a free-standing (111) film of 5 cation layers cut from cubic (Fm-3m) ZrO2, with 2 H2O taken up on each face per 45 Å² cell | one-shot HSE06 on r2SCAN+rVV10 orbitals and geometries (remark: not checked against measurements; the film left that phase as it relaxed, and what it became depends on the search) | excess energy per surface area (mean of both faces, relative to the crystal and free H2O at 0 K) 0.004 J/m² | energy relative to the bulk monoclinic (P21/c) phase and free H2O at 0 K 175.5 meV per cation
H at an interstitial site in amorphous In-Ga-Zn oxide (In:Ga:Zn = 2:1:3 at. ratio), EF − E_CBM = 0, Δμ = 0 with respect to ½H2 | HISS (remark: a learned potential made the glass; the activation energy is too high, to judge by measurements) | standard deviation over samples of the lowest formation energy plus long-range migration barrier (charge +1) 0.14 eV
diamond-cubic Ge (space group Fd-3m), S on Ge's site, at the measured lattice, charge +2, Td symmetry, atom: the defect's S, with 4 Ge as neighbours | GGA-PBEsol | single-atom (Einstein) wavenumber (stiffest axis, with all other atoms held, 64-site cell, one k-point) 218 cm-1
unsupported 4-cation-layer HfO2 (100) slab cleaved from the antipolar Pbca phase, indexed with a = 10.0 Å, b = 5.2 Å, c = 5.0 Å, no adsorbates | r2SCAN+rVV10 (remark: not checked against measurements; it may have no barrier to the lower form; only metastable; the k-mesh can miss a band edge) | electron affinity (from the bulk band edge, mean of both faces) 3.06 eV
tetragonal (P4mm) PbTiO3(001) sandwiched between short-circuited Pt(001) electrodes, 17 cation planes thick, ending in TiO2, fcc Pt strained to fit the film, abrupt single-domain model, with Hf in place of all the outermost cations at its top interface, polarized toward the top interface, planes counted from the interface that the polarization points away from | r2SCAN+rVV10 (remark: not checked against measurements) | out-of-plane polar cation-anion offset in cation plane 7 0.38 Å | out-of-plane polar cation-anion offset in cation plane 8 0.54 Å | out-of-plane polar cation-anion offset in cation plane 9 0.38 Å | out-of-plane polar cation-anion offset in cation plane 10 0.54 Å | out-of-plane polar cation-anion offset in cation plane 11 0.38 Å | out-of-plane polar cation-anion offset in cation plane 12 0.54 Å
isolated neutral Ar–Nb diatomic system, pair potential normalized to the Coulomb repulsion of the bare nuclei, lowest electronic state obtained | scalar-relativistic r2SCAN (remark: not checked against measurements) | screening function (0.25 Å apart) 0.188 | screening function (0.3 Å apart) 0.149 | screening function (0.35 Å apart) 0.121 | screening function (0.4 Å apart) 0.0972 | screening function (0.45 Å apart) 0.0778 | screening function (0.5 Å apart) 0.0634
unimolecular decomposition of the isolated AuCl(PF3) cation to AuCl + PF3⁺ | ωB97M-V//ωB97X-D3(BJ) (remark: not checked against measurements) | dissociation energy at 0 K 3.38 eV
In-Zn-O in the amorphous phase (In:Zn at. ratio 1:5), Zn atom (bonded to 4 O; 2.92 Å from the defect) at interstitial H (charge -1; as a hydroxyl; nearest metals Zn at 2.4 Å, Zn at 2.4 Å, Zn at 2.6 Å, Zn at 2.8 Å and Zn at 2.9 Å) | r²SCAN (remark: such values missed their lab check; a learned potential made the glass; it may ionize in a larger cell; metals trap two of the electrons, and in HSE06 such forms are almost never as stable as charge +1; includes a lasting rearrangement of the glass) | quadrupole coupling C_Q of ⁶⁷Zn -28.4 MHz | field-gradient asymmetry η 0.89